First-principles data

- PtAg2, (10-11) film, about 11 Å thick ({511} on the underlying cubic axes), with Pd for the outermost Ag: DFT (r2SCAN) N(E) within ~0.2 eV of EF 0.491 states/eV per atom
- Zr2IrP [P21/m], (001) surface, 14.1 Å film: hybrid DFT (HSE06) N(E) within ~0.2 eV of EF 0.392 states/eV per atom
- Ca2RuZn6 [P-3m1, no. 164], (0001) face, 5.8 Å thin film: DFT (r2SCAN) N(E) within ~0.2 eV of EF 0.549 states/eV per atom
- ZrTaC2 [C2/m, no. 12], (010) face, 4.8 Å thin film: DFT (PBEsol) N(E) within ~0.2 eV of EF 0.438 states/eV per atom
- Te [Pm-3m, no. 221]: DFT (r2SCAN) N(E) within ~0.2 eV of EF 0.547 states/eV per atom, avg. Fermi velocity vF 16.08 10⁵ m/s
- BaAg2BSe4 [I-42m, no. 121]: HISS N(E) within ~0.2 eV of EF 0.345 states/eV per atom
- Zn2InAl2 [I4/mmm]: DFT-LDA N(E) within ~0.2 eV of EF 0.275 states/eV per atom
- Nb4CrN5 [I4/m, no. 87], (100) face, 6.9 Å thin film: DFT (r2SCAN) N(E) within ~0.2 eV of EF 0.405 states/eV per atom, spin polarisation near the Fermi level 2.33 %